First-principles data

At the r2SCAN shifted to the HSE06 gap level, AcInO3 (space group Pnma) shows a static index of refraction (electronic only) of 2.03, an ε∞ of 4.13, a refractive index n (λ = 589 nm) of 2.07, a long-wavelength Δn of 0.017, a 589 nm birefringence of 0.018 and a reciprocal dispersive power of 35.
According to r2SCAN shifted to the HSE06 gap, monoclinic Ag2Sc2PaS6 (space group C2/m) has a static index of refraction (electronic only) of 2.66, an ε∞ of 7.08, a refractive index n (λ = 589 nm) of 2.30, a long-wavelength Δn of 0.138, a 589 nm birefringence of 0.363 and a threshold energy for direct absorption of 1 per micrometer of 1.66 eV.
At the r2SCAN+U shifted to the HSE06 gap level, orthorhombic Fe5Ge3O12 (space group Fdd2) shows a static index of refraction (electronic only) of 2.05, an ε∞ of 4.20, a refractive index n (λ = 589 nm) of 2.00, a long-wavelength Δn of 0.016, a 589 nm birefringence of 0.028 and a threshold energy for direct absorption of 1 per micrometer of 1.67 eV.
According to r2SCAN+U shifted to the HSE06 gap, orthorhombic FeF4 (space group P212121) has a static index of refraction (electronic only) of 1.87, an ε∞ of 3.50, a refractive index n (λ = 589 nm) of 1.98, a long-wavelength Δn of 0.042, a 589 nm birefringence of 0.041 and a reciprocal dispersive power of 9.5.
At the r2SCAN shifted to the HSE06 gap level, trigonal YMgCuP2 (space group P3m1) shows a static index of refraction (electronic only) of 3.33, an ε∞ of 11.1, a refractive index n (λ = 589 nm) of 4.54, a long-wavelength Δn of 0.041, a 589 nm birefringence of 0.264 and a threshold energy for direct absorption of 1 per micrometer of 2.13 eV.
According to r2SCAN shifted to the HSE06 gap, BaNiC2 (space group Amm2) has a static index of refraction (electronic only) of 3.24, an ε∞ of 10.5, a refractive index n (λ = 589 nm) of 4.10, a long-wavelength Δn of 0.633, a 589 nm birefringence of 1.263 and a threshold energy for direct absorption of 1 per micrometer of 1.22 eV.
According to r2SCAN shifted to the HSE06 gap, LiAc3Ti2O9 (space group P-3m1) has a static index of refraction (electronic only) of 2.16, an ε∞ of 4.66, a refractive index n (λ = 589 nm) of 2.21, a long-wavelength Δn of 0.016, a 589 nm birefringence of 0.018 and a reciprocal dispersive power of 33.
According to r2SCAN+rVV10 shifted to the HSE06 gap, trigonal HgNp(SO4)2 (space group P-3m1) has a static index of refraction (electronic only) of 1.91, an ε∞ of 3.63, a refractive index n (λ = 589 nm) of 2.13, a long-wavelength Δn of 0.236, a 589 nm birefringence of 0.922 and a threshold energy for direct absorption of 1 per micrometer of 1.62 eV.
At the r2SCAN shifted to the HSE06 gap + SOC level, 4H-PbI2 shows a static index of refraction (electronic only) of 2.57, an ε∞ of 6.61, a refractive index n (λ = 589 nm) of 2.99, a long-wavelength Δn of 0.085, a 589 nm birefringence of 0.259 and a threshold energy for direct absorption of 1 per micrometer of 2.11 eV. Experimentally, PbI2 (2H, P-3m1) has an electronic permittivity of 5.9 (along c). Experimentally, PbI2 (P-3m1) has a refractive index of 2.7.
According to r2SCAN+U+rVV10 shifted to the HSE06 gap, trigonal ordered Rb1.5Na0.5CoCl4 (space group P-3m1) has a static index of refraction (electronic only) of 1.62, an ε∞ of 2.63, a refractive index n (λ = 589 nm) of 1.64, a long-wavelength Δn of 0.031, a 589 nm birefringence of 0.034 and a reciprocal dispersive power of 42.
At the r2SCAN shifted to the HSE06 gap level, Ca2AuN (space group R3m) shows a static index of refraction (electronic only) of 3.35, an ε∞ of 11.3, a refractive index n (λ = 589 nm) of 3.79, a long-wavelength Δn of 0.258, a 589 nm birefringence of 0.262 and a threshold energy for direct absorption of 1 per micrometer of 1.17 eV.
According to r2SCAN shifted to the HSE06 gap, monoclinic CsTa(AsO4)2 (space group C2/m) has a static index of refraction (electronic only) of 1.71, an ε∞ of 2.93, a refractive index n (λ = 589 nm) of 1.74, a long-wavelength Δn of 0.032, a 589 nm birefringence of 0.033 and a reciprocal dispersive power of 38.